Simulation summary

* fluorine-doped 2H-WSe₂ (P63/mmc) at a doping level of 6.7×10²⁰ atoms/cm³ (2.08% Se-site substitution), bulk layered crystal, periodic neutral dopants, undoped r2SCAN+rVV10 lattice, site symmetry m, no SOC: r²SCAN on r²SCAN+rVV10 geometries (remark: not checked against measurements; another form is close in energy, and other methods may prefer it) calculated mean energy of the majority-spin impurity band in the gap (above the valence band edge) 0.37 eV, calculated bottom of the majority-spin impurity band in the gap (above the valence band edge) 0.32 eV, calculated top of the majority-spin impurity band in the gap (above the valence band edge) 0.39 eV, filling of the majority-spin impurity band in the gap 100 %, share on F of the majority-spin impurity band in the gap 6 %, share on F's neighbors of the majority-spin impurity band in the gap 62 %